First-principles data

1. PaSeSBr (space group P3m1): HSE06 hybrid DFT computed least direct gap 2.19 eV, computed band gap with spin-orbit coupling 1.93 eV, computed least direct gap with spin-orbit coupling 2.01 eV